Computed values

According to HSE06, a neutral Hf monovacancy in Hf2Fe2Zn (No. 127) (cell size N_atoms = 30) has a density of electronic states g(E) within roughly 0.4 eV on either side of the Fermi level of 0.527 states/eV per atom, a spin polarization near EF of 3.96 % and a largest atomic spin magnetic moment of 3.399 μ_B.